{"compound": "TiSnS3Se", "space_group": "P3m1", "method": "PET-OMAD-S+D3(BJ) (machine-learned potential)", "atomic volume [A^3/atom]": 20}